We ran r²SCAN+rVV10 shifted to the HSE06 gap on RbKGeSe2S (space group C2/m, no. 12) and found that its refractive index n (λ → ∞) is 2.03, its high-frequency dielectric constant is 4.13, its refractive index at a wavelength of 589 nm is 2.12, its birefringence Δn at long wavelengths is 0.176, its Δn(589 nm) is 0.212 and its Vd is 15.

When Cs3PoF8 (space group I-42m, no. 121) is calculated with r2SCAN, the V/N is 20.6 Å³ per atom.

We ran r²SCAN+rVV10 on the gold tin selenide AuSnSe (space group Pnma, no. 62) and found that its optical reflectivity R at 450 nm is 51 %, its optical reflectivity R at 550 nm is 50 %, its optical reflectivity R at 633 nm is 53 % and its optical reflectivity R at 650 nm is 53 %.

When the Ti-Ir-Ga compound Ti6Ir5Ga (space group C2/m, no. 12) is calculated with r2SCAN, the elastic stiffness C44 is 108 GPa, the elastic stiffness C55 is 58.4 GPa, the elastic stiffness C66 is 81.5 GPa, the elastic stiffness C15 is 25.7 GPa, the elastic stiffness C25 is 4.9 GPa and the elastic stiffness C35 is -14.2 GPa.

We ran r²SCAN+rVV10 on the tin arsenide SnAs (space group I4mm, no. 107) and found that its main component Vzz of the EFG tensor at Sn is -3.62 ×10²¹ V/m², its EFG asymmetry parameter η at the Sn site is 0.00, its main component Vzz of the EFG tensor at As is -5.78 ×10²¹ V/m², its EFG asymmetry parameter η at the As site is 0.00, its abs(CQ) for As is 43.5 MHz and its highest As NQR frequency is 21.7 MHz.

We ran r²SCAN+U shifted to the HSE06 gap on HgCoV2O7 (space group C2) and found that its lowest photon energy with direct absorption coefficient α_dir ≥ 1 μm⁻¹ is 3.08 eV, its calculated blueshift of the absorption onset from the bandgap is 0.22 eV, its lowest photon energy with direct absorption coefficient α_dir ≥ 10 μm⁻¹ is 3.59 eV, its α_direct at λ = 589 nm is 0.00 per μm and its ideal solar cell efficiency for a 0.5 μm thick absorber with direct absorption only is 4.1 %.

We ran r²SCAN+rVV10 shifted to the HSE06 gap on C3H7N4Cl (space group C2/c) and found that its lowest photon energy with direct absorption coefficient α_dir ≥ 1 μm⁻¹ is 5.54 eV, its calculated blueshift of the absorption onset from the bandgap is 0.18 eV, its lowest photon energy with direct absorption coefficient α_dir ≥ 10 μm⁻¹ is 5.73 eV, its α_direct at λ = 589 nm is 0.00 per μm and its ideal solar cell efficiency for a 0.5 μm thick absorber with direct absorption only is 0.0 %.

When the Sr-Ag-Ga compound Sr3Ag3Ga8 (space group Immm, no. 71) is calculated with r2SCAN (remark: metallic, and in good metals electrons carry most of the heat), the ratio of bulk to shear moduli (K/G) is 1.69, the vl is 4.08 km s⁻¹, the shear-wave speed cs is 2.34 km s⁻¹, the Debye velocity is 2.60 km s⁻¹, the Debye characteristic temperature is 281 K and the amorphous limit of the lattice thermal conductivity is 0.64 W/(m K).

We ran r²SCAN+rVV10 shifted to the HSE06 gap on Rb2Ba(SeO3)2 (space group R-3m, no. 166) and found that its lowest photon energy with direct absorption coefficient α_dir ≥ 1 μm⁻¹ is 5.35 eV, its calculated blueshift of the absorption onset from the bandgap is 0.13 eV, its lowest photon energy with direct absorption coefficient α_dir ≥ 10 μm⁻¹ is 5.85 eV, its α_direct at λ = 589 nm is 0.00 per μm and its ideal solar cell efficiency for a 0.5 μm thick absorber with direct absorption only is 0.0 %.

When TlAg(BF4)2 (space group R-3) is calculated with r2SCAN, the electron DOS effective mass is 0.77 m_e, the effective DOS Nc (T = 300 K) is 1.7e+19 cm⁻³, the ΔE to next CB is 2.34 eV, the density-of-states mass md* for holes is 44 m_e, the effective density of states in the valence band at room temperature is 7.4e+21 cm⁻³ and the ΔE(VB1–VB2) is 0.00 eV.

When the Ta-Ni compound Ta3Ni4 (space group I4/mmm, no. 139) is calculated with r2SCAN, the elastic stiffness C11 is 306 GPa, the elastic stiffness C12 is 211 GPa, the elastic stiffness C13 is 168 GPa, the elastic stiffness C33 is 372 GPa, the elastic stiffness C44 is 99.9 GPa and the elastic stiffness C66 is 133 GPa.

When Ca5Pb3 (space group P63mc) is calculated with r2SCAN, the formation energy relative to the convex hull is 15 meV/atom, the cohesive energy per atom is 3.04 eV atom⁻¹, the crystal density is 5.12 g/cm3 and the E_form (SOC) is -0.712 eV atom⁻¹.

We ran r2SCAN on alpha-MoSi2 and found that its Re εr at 633 nm wavelength is 23 and its dielectric loss factor ε″ at 633 nm wavelength is 6.9.

We ran r2SCAN on the Zr-In compound Zr3In (space group I4/mmm, no. 139) and found that its mean Zr Bader volume is 20.6 Å³ and its mean In Bader volume is 28.5 Å³.

When the cesium copper fluoride Cs2CuF8 (space group C2/m, no. 12) is calculated with r2SCAN, the Cu magnetic moment is 0.52 μB.

We ran r2SCAN on the rubidium silver zinc fluoride Rb3AgZn2F9 (space group P-3m1, no. 164) and found that its formation enthalpy is -2.55 eV atom⁻¹.

When CrSnTaO6 (space group P-31c) is calculated with r²SCAN+U, the largest sphere-integrated spin magnetic moment is 2.50 μB and the relative energy of the lowest-lying non-altermagnetic spin structure (lowest altermagnet taken as zero) is -1.4 meV per magnetic atom.

When the lanthanum iridium antimonide LaIrSb (space group I41md, no. 109) is calculated with r²SCAN+rVV10, the optical reflectivity R at 450 nm is 40 %, the optical reflectivity R at 550 nm is 47 %, the optical reflectivity R at 633 nm is 51 % and the optical reflectivity R at 650 nm is 51 %.

We ran r²SCAN+U on BaNi(SO4)2 (space group C2/m, no. 12) and found that its oxygen 2p occupation number per atom is 5.0 and its band center ε_2p − E_VBM of occupied O states is -3.11 eV.

We ran r2SCAN on the barium zirconium nitride BaZr2N3 (space group Immm, no. 71) and found that its minimum Zr–N interatomic distance is 2.10 Å and its minimum Ba–N interatomic distance is 2.93 Å.

When the strontium scandium gallium sulfide Sr2ScGaS5 (space group Cmc21, no. 36) is calculated with r2SCAN, the electron effective mass along [100] is 0.38 m_e, the me* along c is 0.72 m_e and the conduction-band effective mass along b is 2.8 m_e.

When the Y-Fe-Co compound Y3Fe7Co2 (space group R-3m, no. 166) is calculated with r2SCAN, the minimum Fe–Co interatomic distance is 2.44 Å, the Fe–Fe nearest-neighbor distance is 2.57 Å, the minimum Y–Co interatomic distance is 2.99 Å and the minimum Y–Fe interatomic distance is 3.00 Å.

We ran r²SCAN+U on Zn2CrO4 (space group Imma) and found that its V/N is 10.4 Å³ per atom.

We ran r2SCAN on the yttrium iridium phosphide YIr2P2 (space group P4/nmm, no. 129) and found that its formation enthalpy is -1.10 eV atom⁻¹.